First-principles data

At the optB88-vdW level, In2AlGa3P4As2 [C2, No. 5] shows a CBM effective mass of 0.07 m0.
At the r2SCAN-L level, Ba2SrCaS4 [P2/m] (remark: doubtful) shows a CBM effective mass of 0.47 m0.
According to DFT-LDA, TeAsCl [P3m1, No. 156] has a CBM effective mass of 0.18 m0.
According to revTPSS, NaAlSe2 [I-42d] has a CBM effective mass of 0.24 m0.
At the rVV10 level, Y2Ga2I5Cl3 [P1, No. 1] (remark: doubtful) shows a CBM effective mass of 1.20 m0.
According to r²SCAN, SrCaCd2P3 [Cm, No. 8] has a CBM effective mass of 0.27 m0.
According to r2SCAN+D3(BJ), a 2D form of PoBiBr [P3m1, No. 156] (2 layers thick) has a CBM effective mass of 0.18 m0.
According to r²SCAN, Rb4SSe [R-3m, No. 166] has a CBM effective mass of 0.34 m0.